Computed values

* orthorhombic Zn2InSiAs4 (Fmm2, orthorhombic): TASK density of states within about 0.4 eV of the Fermi level 0.370 states/eV per atom
* orthorhombic Rh2AgZn3 (Cmmm, orthorhombic), neutral V_{Zn} center (14-fold site), calculated in a cell of 24 atoms: vdW-DF3-opt1 density of states within about 0.4 eV of the Fermi level 0.360 states/eV per atom